DFT results

| Crystal | Symmetry | Case | Theory | Remark | Ionisation energy [eV] |
|---|---|---|---|---|---|
| BrIn<sub>2</sub>P | #31 | ultrathin sheet, 2L | DFT (LDA) | doubtful: the k-points may have missed a band edge, or a crossing of bands | 5.82 |
| Mg2Si | Fm-3m | (110) surface, 11.2 Å film | PBE+D3(BJ) | - | 3.90 |